Calculated properties

r2SCAN+rVV10 gives the reaction Ru(PhEt)(Et-chd·H)* + H2 → RuH(PhEt)(Et-chd·H)* + H* (with that H on an atom that held the fragment) on amorphous HfO₂ slab with a coverage of 6.7 OH nm⁻², holding the O-Ru(PhEt)(Et-chd·H)* complex from addition of Ru(PhEt)(Et-chd) to O-H* (1.19 nm² periodic slab model) (remark: not checked against measurements; a lower path may exist; one patch of a glass that a learned potential made; the precursor's own reaction is doubtful) an activation barrier relative to the adsorbed state of 1.28 eV and an ETS − E(separated reactants) of 1.14 eV.
transition-state theory on r2SCAN+rVV10 gives the reaction HfCl4 → HfCl3* + Cl* at a full inhibitor layer of benzenethiol (bound by PhSH → C6H5S* + ½ H2; 1.9 per nm²), less one molecule per cell, on bare (0001) face of ruthenium (1.57 nm² supercell, gas pressure 10 Pa) (remark: not checked against measurements; with estimated vibrations) a kB T² d ln k/dT for the reaction from the adsorbed state at 250 °C of 0.28 eV, a base-10 logarithm of the Arrhenius A factor for reaction from the adsorbed precursor state in s⁻¹ at 250 °C of 13.1, a common logarithm of the forward reaction rate coefficient (per second, from the adsorbed state) at 250 °C of 10.4, a log10 of the back-reaction rate constant in s⁻¹ at 250 °C of 11.3 and a log10 of the one-way (forward) rate per site in s⁻¹ at 250 °C, with no reverse reaction of 4.1.
transition-state theory on rev-vdW-DF2//r2SCAN+rVV10 predicts that the reaction O-H* + HfCp(NMe2)3 → O-Hf(NMe2)3* + CpH (HfCp(NMe2)3 = (cyclopentadienyl)tris(dimethylamido)hafnium) on (0001) face of 4H-SiC with a single OH on every outermost silicon (0.98 nm² supercell, gas pressure 10 Pa) (remark: this method missed its lab check on sticking probabilities; on the hexagonally stacked one of this polytype's two terraces; other bonds change too; the saddle may be that of another motion; with estimated vibrations) has a log10(r_net / s⁻¹) per site at 150 °C, competing reactions neglected of -19.3, a log10(r_net / s⁻¹) per site at 250 °C, competing reactions neglected of -16.3, a log10(r_net / s⁻¹) per site at 350 °C, competing reactions neglected of -14.3 and a log10(r_net / s⁻¹) per site at 450 °C, competing reactions neglected of -12.8.
rev-vdW-DF2//r2SCAN+rVV10 gives the reaction Ru(C6H6)* + H2 → Ru(H2)* + C6H6 (with the co-reactant's H-H bond parted) on hydroxylated monoclinic ZrO2(-111), with 4.5 bridging OH per nm², carrying the product of Ru(C6H6)(chd) → Ru(C6H6)* + chd (1.33 nm² periodic slab model) (remark: not checked against measurements) a reaction energy between isolated reactants and isolated products of 1.48 eV.
transition-state theory on r2SCAN+rVV10 gives the reaction HfCp2Me2 → HfC11H13* + CH3* (HfCp2Me2 = bis(cyclopentadienyl)dimethylhafnium) at a full inhibitor layer of acetylacetone (enol) (bound by Hacac → C5H7O2* + ½ H2; 2.7 per nm²), less one molecule per cell, on bare (111) face of copper (1.48 nm² supercell, gas pressure 10 Pa) (remark: not checked against measurements; a lower path may exist; from a constrained structure, not a true saddle; the inhibitors move aside, over an unknown barrier; the product can fall back, so it assumes a further step that takes 1 s; with estimated vibrations) a log10(r_net / s⁻¹) per site at 150 °C, competing reactions neglected of -6.5, a log10(r_net / s⁻¹) per site at 250 °C, competing reactions neglected of -8.0 and a log10(r_net / s⁻¹) per site at 350 °C, competing reactions neglected of -9.0.
transition-state theory on optB88-vdW//r2SCAN+rVV10 gives TiBr4 adsorbed on a full inhibitor layer of butanethiol (bound by BuSH → C4H9S* + ½ H2; 5.6 per nm²) on clean TiN(100) (1.78 nm² supercell, gas pressure 10 Pa) (remark: not checked against measurements; the reference layer relaxed to a lower form; with estimated vibrations) a log₁₀ of the equilibrium fractional surface coverage of the undissociated molecule at 400 °C, reactions excluded of -10.0.
rev-vdW-DF2//r2SCAN+rVV10 gives the reaction N-H* + Mn(iPr-amd)2 → N-Mn(iPr-amd)* + HiPr-amd (Mn(iPr-amd)2 = bis(N,N'-diisopropylacetamidinato)manganese) on amorphous Si₃N₄ with surface densities of 4.3 NH₂ and 4.3 NH per nm² (2.33 nm² periodic slab model) (remark: not checked against measurements; its edge-sharing tetrahedra may be unusually reactive; one patch of a glass that a learned potential made; the slab has a lower form) a reaction energy before product desorption, relative to the separated reactants of -1.07 eV, a reaction energy between isolated reactants and isolated products of 0.11 eV, an overall energy change from isolated reactants to isolated products (with annealing of the surface) of 0.01 eV and a reaction energy for desorption of the gaseous product of 1.17 eV.
transition-state theory on rev-vdW-DF2//r2SCAN+rVV10 gives the reaction MoO2Br* + H2 → MoHOBr(OH)* on amorphous WO3 with 4.1 OH per nm² (a model of tungsten's native oxide), carrying the product of O-H* + MoO2Br2 → O-MoO2Br* + HBr (1.46 nm² cell, gas at 10 Pa) (remark: not checked against measurements; one patch of a glass that a learned potential made; with estimated vibrations) a common logarithm of the forward reaction rate coefficient (per second, from the adsorbed state) at 250 °C of -3.6.
r2SCAN+rVV10 predicts that the reaction Ru(cymene)(chd) → C16H21Ru* + H* (by C-H scission; Ru(cymene)(chd) = (1,3-cyclohexadiene)(p-cymene)ruthenium) on bare (110) face of molybdenum (1.12 nm² periodic slab model) (remark: not checked against measurements) has a reaction energy before product desorption, relative to the separated reactants of -3.92 eV.
r2SCAN+rVV10 gives the reaction [C2H3O2]* + Ru(tmm)(CO)3 → [C2H3O2]Ru(tmm)(CO)2* + CO (Ru(tmm)(CO)3 = tricarbonyl(trimethylenemethane)ruthenium) at a full inhibitor layer of acetic acid (bound by AcOH → C2H3O2* + ½ H2; 7.2 per nm²) on bare (111) face of platinum (1.67 nm² periodic slab model) (remark: an unconfirmed saddle) a Ru–O distance between the reacting atoms in the transition state of 2.72 Å and a Ru–C distance between the reacting atoms in the transition state of 2.64 Å.
transition-state theory on ωB97M-V//r2SCAN+rVV10 gives the reaction C5H7O2* + H2O → Hacac + OH* at a full inhibitor layer of acetylacetone (enol) (bound by Hacac + OH* → C5H7O2* + H2O; 3.6 per nm²) on amorphous Al2O3 with 7.2 OH per nm² (1.11 nm² cell, gas at 10 Pa) (remark: r2SCAN+rVV10 missed its lab check on layers' densities and losses; one patch of a glass that a learned potential made; the loss may only thin the layer; the slab has a lower form; the top comes before the co-reactant splits) a log10(r_net / s⁻¹) per site at 150 °C, competing reactions neglected of -4.6, a log10(r_net / s⁻¹) per site at 250 °C, competing reactions neglected of -3.4, a log10(r_net / s⁻¹) per site at 350 °C, competing reactions neglected of -2.6 and a log10(r_net / s⁻¹) per site at 450 °C, competing reactions neglected of -1.9.
transition-state theory on optB88-vdW//r2SCAN+rVV10 predicts that the reaction O-H* + Mo(PhEt)2 → O-Mo(PhEt)(PhEt·H)* (Mo(PhEt)2 = bis(ethylbenzene)molybdenum) on dried amorphous SiO₂ surface exposing strained Si sites (free OH density 1.4 nm⁻²) (1.45 nm² supercell, gas pressure 10 Pa) (remark: r2SCAN+rVV10 missed its lab check on sticking probabilities; a lower path may exist; one patch of a glass that a learned potential made; the slab has a lower form; with estimated vibrations) has a common logarithm of the forward reaction rate coefficient (per second, from the adsorbed state) at 250 °C of -1.3.